* BaBiO₂Cl (Cmcm, no. 63), (100) face, 5.8 Å thick film: HSE ionisation energy 7.0 eV
* MoW₃Pt₆Au₆ (I4mm, no. 107): r²SCAN (remark: doubtful: it includes the strain energy of another functional's geometry) formation energy referenced to the P4mm phases of Mo₂Pt₃Au₃ and W₂Pt₃Au₃ 3.536 meV per atom